Simulation summary

crystal & case & theory & remark & ¹⁷O NMR quadrupolar coupling parameter C_Q [MHz] \\
\hline
amorphous InGaZnO4 of low density (5.53 g/cm³) & O atom (bonded to 2 In and 1 Ga at 1.81 to 2.23 Å), defect-free, quenched sample 5 & HSE06 on r2SCAN geometries & such values missed their lab check; a learned potential made the glass & 5.60 \\